Calculated properties

NbO4V (I-4m2, No. 119) | DFT (PBEsol) | density of states within about 0.2 eV of the Fermi energy 0.545 states/eV per atom | spin polarization around the Fermi energy 89.70 % | highest spin magnetic moment among all atomic sites 1.676 Bohr magnetons
D019 MoRh3(0001) surface, 8.7 Å film | DFT (PBEsol) | density of states within about 0.2 eV of the Fermi energy 1.305 states/eV per atom
W(111) surface, 7.3 Å film | DFT (PBEsol) | density of states within about 0.2 eV of the Fermi energy 0.875 states/eV per atom
CSi3(11-20) surface (R3m, No. 160), 5.1 Å film | DFT (PBE) | density of states within about 0.2 eV of the Fermi energy 0.381 states/eV per atom
GeLi2Zn(110) surface (F-43m, No. 216), 6.5 Å film | DFT-LDA | density of states within about 0.2 eV of the Fermi energy 0.329 states/eV per atom
hcp Pt (P63/mmc) | WC | density of states within about 0.2 eV of the Fermi energy 1.952 states/eV per atom | ⟨vF⟩ 3.648 10⁵ m/s
Mo3TaW2(010) surface (Cmm2, No. 35), 9.0 Å film | DFT (PBEsol) | density of states within about 0.2 eV of the Fermi energy 0.823 states/eV per atom
Ru2NiAl3 (Cmmm), (010) surface, 18.5 Å film | DFT (PBEsol) | density of states within about 0.2 eV of the Fermi energy 0.362 states/eV per atom
CoNiSi4(11-20) surface (R-3m, No. 166), 7.5 Å film | DFT (PBE) | density of states within about 0.2 eV of the Fermi energy 0.384 states/eV per atom
NiAs-type PV | DFT (PBEsol) | density of states within about 0.2 eV of the Fermi energy 0.645 states/eV per atom | ⟨vF⟩ 2.346 10⁵ m/s
TeY (P63/mmc, No. 194) | PBE+D2 | density of states within about 0.2 eV of the Fermi energy 0.741 states/eV per atom
Si2TiZr (Pmc21, No. 26) | DFT-LDA | density of states within about 0.2 eV of the Fermi energy 0.298 states/eV per atom
Co6Ge6Zr(10-11) surface (P6/mmm, No. 191), 3.8 Å film | r2SCAN meta-GGA | density of states within about 0.2 eV of the Fermi energy 0.846 states/eV per atom
AuGaLi2(110) surface (F-43m, No. 216), 6.5 Å film | r2SCAN+SOC | density of states within about 0.2 eV of the Fermi energy 0.387 states/eV per atom
CTa, (001) film, about 9 Å thick | r2SCAN meta-GGA | density of states within about 0.2 eV of the Fermi energy 0.287 states/eV per atom
COV2 (R-3m, No. 166) | DFT (PBE) | density of states within about 0.2 eV of the Fermi energy 0.498 states/eV per atom | ⟨vF⟩ 4.173 10⁵ m/s
O2V(R) | vdW-DF2 | density of states within about 0.2 eV of the Fermi energy 0.505 states/eV per atom | spin polarization around the Fermi energy 99.38 % | highest spin magnetic moment among all atomic sites 1.036 Bohr magnetons
LaPd2In (P63/mmc), (10-10) surface, 4.0 Å film | r2SCAN meta-GGA | density of states within about 0.2 eV of the Fermi energy 0.690 states/eV per atom
CuNiZn2(110) surface (Pmmm, No. 47), 6.3 Å film | DFT (PBEsol) | density of states within about 0.2 eV of the Fermi energy 0.453 states/eV per atom
AgAu3In (P3m1, No. 156) | DFT (PBEsol) | density of states within about 0.2 eV of the Fermi energy 0.334 states/eV per atom
GaMnNi2(100) surface (I4/mmm, No. 139), 3.7 Å film | DFT (PBE) | density of states within about 0.2 eV of the Fermi energy 0.581 states/eV per atom | spin polarization around the Fermi energy -9.16 % | highest spin magnetic moment among all atomic sites 3.831 Bohr magnetons
rock-salt TiN (Fm-3m), (110) surface, 10.5 Å film | DFT (PBE) | density of states within about 0.2 eV of the Fermi energy 0.470 states/eV per atom
ReRu (P-3m1), (10-10) surface, 7.1 Å film | DFT-LDA | density of states within about 0.2 eV of the Fermi energy 0.977 states/eV per atom
MoN2Zr(11-20) surface (P-6m2, No. 187), 6.0 Å film | DFT (PBEsol) | density of states within about 0.2 eV of the Fermi energy 0.917 states/eV per atom
Ti5NbN6 (C2/m), (100) surface, 12.7 Å film | DFT (PBEsol) | density of states within about 0.2 eV of the Fermi energy 0.412 states/eV per atom
WMoGeSi3 (P4mm), (110) surface, 9.1 Å film | DFT (PBE) | density of states within about 0.2 eV of the Fermi energy 0.476 states/eV per atom
FeB-type SiTi(010) surface, 7.3 Å film | DFT (PBEsol) | density of states within about 0.2 eV of the Fermi energy 0.708 states/eV per atom
VSnS4 (P2/m), sheet, 2 layers | PBE+D3(BJ) | density of states within about 0.2 eV of the Fermi energy 0.373 states/eV per atom | spin polarization around the Fermi energy 67.96 % | highest spin magnetic moment among all atomic sites 0.697 Bohr magnetons
Ag3Li (I4/mmm, No. 139) | WC | density of states within about 0.2 eV of the Fermi energy 0.288 states/eV per atom | ⟨vF⟩ 10.77 10⁵ m/s
3R-NbS2, sheet, 1 layer | DFT (PBEsol) | density of states within about 0.2 eV of the Fermi energy 0.849 states/eV per atom
RuTi, (110) film, about 9 Å thick | DFT (PBEsol) | density of states within about 0.2 eV of the Fermi energy 0.727 states/eV per atom
Ba2IrO4, (001) film, about 13 Å thick (on the ordered crystal's own axes), with Pb for the outermost Ba | DFT-LDA | density of states within about 0.2 eV of the Fermi energy 0.539 states/eV per atom